Calculated properties

Formula  Space group  System  Theory  Remark  Surface energy [J/m²]
Ti2AgCu3  P3m1  (11-20) surface, 6.7 Å film  vdW-DF2  doubtful: it includes the strain energy of another functional's geometry  0.9
RuRh2NiAl4 (110) surface  P4mm  thickness t = 10.5 Å  r2SCAN  -  2.1
stannite Cu2CdSiTe4  I-42m  (100) surface, 12.2 Å film  PBEsol  -  0.6
rutile-type IrO2 (101) surface  -  thickness t = 10.3 Å  PBEsol  -  1.9
Hf4CuP (101) surface  P4/mcc  thickness t = 6.0 Å  PBEsol  -  2.1
Fr2NiCl6  Fm-3m  (110) surface, 14.5 Å film  r2SCAN  -  0.1
BaMnP (100) surface  P4/nmm  thickness t = 7.5 Å  SevenNet-l3i5 (machine-learned potential)  -  0.3
Ca3NiAl3Si2  P-62m  (10-10) surface, 11.8 Å film  HISS  doubtful: it includes the strain energy of another functional's geometry  1.1
MnN (110) surface  I4/m  thickness t = 10.5 Å  LDA  doubtful: it includes the strain energy of another functional's geometry  1.1
Mn4CuAl5 (110) surface  P4/mmm  thickness t = 5.8 Å  HSE06  doubtful: it includes the strain energy of another functional's geometry  1.3
Mg4Au3In (10-10) surface  R-3m  thickness t = 4.1 Å  PET-OMat-S (machine-learned potential)  -  0.8
Cs2TeCl4Br2 (100) surface  I4/mmm  thickness t = 11.3 Å  PET-OMAD-S (machine-learned potential)  -  0.1
TiNbWAl  P4mm  (110) surface, 11.5 Å film  PET-OMat-S (machine-learned potential)  -  2.2
MgZrRh (001) surface  Pnma  thickness t = 16.3 Å  HSE06  doubtful: it includes the strain energy of another functional's geometry  1.9
Ag2PdO2 (010) surface  Immm  thickness t = 6.7 Å  SevenNet-0 (machine-learned potential)  -  0.6
PdNiF6 (11-20) surface  R-3  thickness t = 9.8 Å  PBEsol+U  doubtful: it includes the strain energy of another functional's geometry  0.9
LiYCu2P2 (10-10) surface  P-3m1  thickness t = 3.4 Å  PBEsol  -  1.7
URh2Ge2 (100) surface  P4/nmm  thickness t = 8.3 Å  PBEsol  not the ground state  1.5
BaPdAg2Ga4 (10-10) surface  R-3m  thickness t = 3.8 Å  PBEsol  -  0.9
L12 ScRh3 (111) surface  -  thickness t = 9.0 Å  optB88-vdW  doubtful: it includes the strain energy of another functional's geometry  2.0
ordered Sb2Se0.5Te2.5 (010) surface  Imm2  thickness t = 12.3 Å  MACE-MPA-0 (machine-learned potential)  doubtful: the cells may differ in a second way, such as a distortion that only some of them made, so their differences needn't come from the stated change  -0.1
SrCa2Pd2 (100) surface  P4/mbm  thickness t = 3.9 Å  r2SCAN  -  0.7
Sc4Ir2Rh (10-11) surface  R-3m  thickness t = 7.6 Å  HSE06  doubtful: it includes the strain energy of another functional's geometry  1.7
Ca2Au2Cu (100) surface  Immm  thickness t = 6.3 Å  MACE-MPA-0 (machine-learned potential)  -  0.7
LaLuO3 (11-20) surface  P3m1  thickness t = 3.7 Å  MACE-MPA-0+D3(BJ) (machine-learned potential)  -  1.3
HfVO4 (010) surface  P2_1/c  thickness t = 7.7 Å  CHGNet 0.3.0 (machine-learned potential)  -  0.6
Sc7Co2S2 (010) surface  Imm2  thickness t = 20.3 Å  r2SCAN+rVV10  -  2.2
MgSc3In (001) surface  Cmcm  thickness t = 9.3 Å  BEEF-vdW  doubtful: it includes the strain energy of another functional's geometry  1.2
Ta4NbC4 (001) surface  I4/m  thickness t = 4.4 Å  r2SCAN+SOC  -  2.1
MgCrO3 (10-11) surface  R-3  thickness t = 8.2 Å  MACE-MPA-0 (machine-learned potential)  -  1.2
Pt2Cu5  C2/c  (001) surface, 13.6 Å film  r2SCAN  -  2.1
Ca2LaAg2Ge2 (11-20) surface  R-3m  thickness t = 4.6 Å  r2SCAN+SOC  doubtful: it includes the strain energy of another functional's geometry  0.7